Computed values

The reaction [C3H8Si]H* + RuO4 → [C3H8Si]ORuO2(OH)* at a full inhibitor layer of (dimethylamino)trimethylsilane (bound by SiMe3(NMe2) + H* → SiC3H9* + C2H7N; 0.7 per nm²) on methylated amorphous SiO2 as a model for SiOCH, with 2.8 Si–CH3 nm⁻² and 1.4 OH nm⁻² (1.45 nm² surface unit cell, gas-phase pressure of 10 Pa) was studied in transition-state theory on ωB97M-V//r2SCAN+rVV10 (remark: not checked against measurements; an unconfirmed saddle; its electronic state is in doubt; one patch of a glass that a learned potential made; the slab may have a lower form; with estimated vibrations), where its k_B T² d ln k/dT for the reaction from the adsorbed state at 250 °C equals 1.23 eV, its common logarithm of the forward reaction rate coefficient (per second, from the adsorbed state) at 250 °C equals -0.2, its log10 of the rate constant of the reverse reaction in s⁻¹ at 250 °C equals -12.6 and its log10 of the gross forward rate per site in s⁻¹ at 250 °C, not corrected for the reverse reaction equals -6.8. titanium trialuminide [I4/mmm, tetragonal] (Ti-rich by 0.2 at.%, D0_22 phase) was studied in RPBE + dilute-defect thermodynamics (remark: the same calculation in r2SCAN missed its lab check on diffusion in compounds), where its Q_eff (Al vacancy, ∥ c, 300 °C), formation plus migration equals 2.95 eV, its apparent c-axis diffusion activation energy at 300 °C, Al antisite–vacancy complex mechanism, formation plus migration equals 8.57 eV, its apparent c-axis diffusion activation energy at 300 °C, Ti antisite–vacancy complex mechanism, formation plus migration equals 3.22 eV, its Q_eff (Al interstitial, ∥ c, 300 °C), formation plus migration equals 3.88 eV and its Q_eff (Ti interstitial, ∥ c, 300 °C), formation plus migration equals 4.23 eV. An H on metal at an O vacancy holding one H (charge -1; with two electrons trapped on metals) in InGaZnO4 in the amorphous state was studied in HSE06 on r2SCAN geometries (remark: such values missed their lab check, which had only other elements; a learned potential made the glass; some sites may ionize in a larger cell; some sites aren't minima in HSE06; some sites include a lasting rearrangement of the glass; most sites are probably less stable than at charge +1), where its ²H quadrupole coupling e²qQ/h (C_Q), average magnitude over 47 sites equals 0.067 MHz, its unsigned quadrupolar coupling C_Q of the ²H nucleus, lowest value among 47 sites equals 0.029 MHz, its magnitude of the ²H NQCC C_Q, highest of 47 sites equals 0.105 MHz, its standard deviation (1σ) of the magnitude of the ²H quadrupolar coupling constant C_Q over 47 sites equals 0.015 MHz, its size of the quadrupole coupling C_Q of ²H (mean over the 5 sites where it's bonded to 1 Ga) equals 0.077 MHz and its size of the quadrupole coupling C_Q of ²H (mean over the 10 sites where it's bonded to 1 Ga and 1 Zn) equals 0.073 MHz. the formation of N* and O* from NO* on the Si-terminated PtSi(011) slab (bulk lattice parameters b < a < c) was studied in harmonic transition-state theory on rev-vdW-DF2 (remark: this method missed its lab check on barriers), where its base-10 logarithm of the forward reaction rate constant in s⁻¹ at 200 °C equals 8.7, its base-10 logarithm of the forward reaction rate constant in s⁻¹ at 300 °C equals 9.5 and its base-10 logarithm of the forward reaction rate constant in s⁻¹ at 400 °C equals 10.0. Within PBEsol ΔSCF on r2SCAN+rVV10 geometries, a surface Co atom (bonded to H and 9 Co; level with the adsorbate-free surface's top heavy atom; one of 2 alike) beside reacted BuSH (split into C4H9S (on Co) and H (on Co)) on bare Co(0001) (coverage 1.19 per nm²) (remark: its lab check passed, but had no case like this; other products may be lower; about the mean of a spin-split line) is found to have a ΔBE(Co 2p3/2) vs. the substrate peak of -0.13 eV. Within PBE0-D3(BJ), gaseous [MoCl5]2 (remark: a ground state's spin is unsure) is found to have a r_min(Mo–Cl), centre to ligand of 2.247 Å, a max. Mo-Cl bond length (central atom to ligand) of 2.525 Å, an intrinsic atomic orbital (IAO) charge of the central Mo atom of 1.19 e, a q(Mo) of the central atom from Bader analysis of 2.14 e and a r(M···M) between the two central atoms of 3.807 Å. MoCl5 adsorbed on a full inhibitor layer of bis(dimethylamino)dimethylsilane (bound by SiMe2(NMe2)2 → SiC4H12N* + C2H6N*; 1.1 per nm²), less one molecule per cell, on TiN (100), bare (1.78 nm² surface unit cell, gas-phase pressure of 10 Pa) was studied in transition-state theory on rev-vdW-DF2//r2SCAN+rVV10 (remark: not checked against measurements; with estimated vibrations), where its log10(equilibrium coverage) of the molecularly adsorbed species at 400 °C, as a fraction of sites and with reactions neglected equals 0.0. Within ωB97M-V/SMD//B3LYP-D4, the aqueous cleavage of the Si-O bond of Si(OSiH3)3-OH (a cluster model of SiO2) by F⁻ (3 further explicit waters, etchant at 1 mol/L, associative path) (remark: this method missed its lab check) is found to have a contribution of the gas-phase electronic energy to Δ‡G at T = 25 °C of -37.5 kJ mol⁻¹, a contribution of implicit solvation to the free energy of activation at 25 °C of 62.6 kJ mol⁻¹, a ZPE correction to the activation free energy at 25 °C of -0.2 kJ mol⁻¹, a thermal correction to ΔH‡ at 25 °C (ZPE not included) of -4.2 kJ mol⁻¹ and an activation entropy term −TΔS‡ at 25 °C of 69.5 kJ mol⁻¹.